NpOCl4 (I4/m), at 300 K by r²SCAN+rVV10 → median mean free path of heat carriers 13 nm, median group velocity of heat-carrying phonons 4.3 km/s, median phonon lifetime (heat-carrying modes) 3.0 ps
Heusler ScAg2In by DFT (r2SCAN) → temperature coefficient of resistivity at 300 K 0.35 % per K, ρ(77 K) 4.1 μΩ·cm, ρ_wire (8 nm, 300 K, best of three axes) 34 μΩ·cm, current-weighted electron mean free path at 300 K 8.2 nm, Drude lifetime τD at T = 300 K 11 fs, electronic thermal conductivity from the Wiedemann–Franz law at 300 K 36 W m⁻¹ K⁻¹
Sr3P4 (Fdd2), at 600 K by r²SCAN+rVV10 → lattice contribution to the thermal conductivity 1.4 W m⁻¹ K⁻¹, isotope-pure lattice thermal conductivity (LTC) 1.4 W m⁻¹ K⁻¹, κph with boundary scattering for 100 nm grains 1.1 W m⁻¹ K⁻¹, lattice thermal diffusivity 0.88 mm²/s, volumetric heat capacity at constant volume 1.58 MJ/(m³ K), Cv-weighted anharmonic phonon linewidth as % of frequency 5.3
SrNiO3 (Pm-3m) by r²SCAN+U → average phonon frequency of the Sr atoms 128 cm-1, average phonon frequency of the Ni atoms 249 cm-1, average phonon frequency of the O atoms 286 cm-1
Ca2CrN3 (P-1), holes by HSE06 + spin-orbit coupling → maximum PF/τ at 300 K 15 ×10¹⁰ W/(m K² s), maximum PF/τ at 600 K 21 ×10¹⁰ W/(m K² s), maximum PF/τ at 900 K 20 ×10¹⁰ W/(m K² s)
K2Si4O9 (P63/m), electrons by r²SCAN + spin-orbit coupling → maximum PF/τ at 300 K 2.9 ×10¹⁰ W/(m K² s), maximum PF/τ at 600 K 7.7 ×10¹⁰ W/(m K² s), maximum PF/τ at 900 K 15 ×10¹⁰ W/(m K² s)
Cu2HfTe2Se (C2/m) by DFT (r2SCAN) → mean Cu on-site force constant 73 N/m, mean Hf on-site force constant 165 N/m, mean Te on-site force constant 127 N/m, mean Se on-site force constant 124 N/m
Ba6Ni5O15 (R32) by PBEsol+U → 11 component of the elastic stiffness tensor in Voigt notation 171 GPa, 12 component of the elastic stiffness tensor in Voigt notation 75.8 GPa, 13 component of the elastic stiffness tensor in Voigt notation 59.8 GPa, 33 component of the elastic stiffness tensor in Voigt notation 252 GPa, 44 component of the elastic stiffness tensor in Voigt notation 38.4 GPa, 14 component of the elastic stiffness tensor in Voigt notation -2.0 GPa
Sc2TeO6 (P321), at 600 K by DFT (r2SCAN) → frequency below which phonons contribute 50% of κL in 100 nm grains 71 cm-1, frequency below which phonons contribute 90% of κL in 100 nm grains 230 cm-1
NH6PO4 (I-42d) by DFT (r2SCAN) → n (E ⊥ c) 1.546, refractive index for light polarized along the c axis 1.475; vs measured: refractive index = 1.52 (in the basal plane, typical value), refractive index = 1.4773 (at 633 nm, along c)
MgV5O10 (P1) by r²SCAN+U and HSE06 → max. thickness-shear k² 2.0 %, largest thin-film piezoelectric coefficient e31,f 0.65 C/m², (e31,f²/ε)_max 2.8 GPa
ζ-Fe2N-type W2C, at 300 K by DFT (r2SCAN) (remark: metallic, and in good metals electrons carry most of the heat; the lattice part leaves out scattering by electrons, so may be too high) → electronic thermal conductivity from the Wiedemann–Franz law at 300 K 22 W m⁻¹ K⁻¹, phonon thermal conductivity along the a axis 16 W m⁻¹ K⁻¹, lattice thermal conductivity along [010] 18 W m⁻¹ K⁻¹, κL,c 20 W m⁻¹ K⁻¹; vs measured: W2C (phase not stated): thermal conductivity = 29 W/(m K) (298 K)